At the DFT-r2SCAN level, an In atom (bonded to 5 O; to 4 O without the defect; 3.44 Å from the defect) at an O vacancy (charge +2; the missing O was bonded to 2 Ga and 2 Zn; nearest metals Ga at 2.1 Å, Zn at 2.2 Å, Zn at 2.3 Å, Ga at 2.3 Å and In at 3.4 Å) in a-InGaZnO4 (cooling rate 3 K/ps) (remark: such values missed their lab check, which had only other elements; a learned potential made the glass) shows a quadrupole coupling C_Q of ¹¹⁵In of -266 MHz and a field-gradient asymmetry η of 0.77.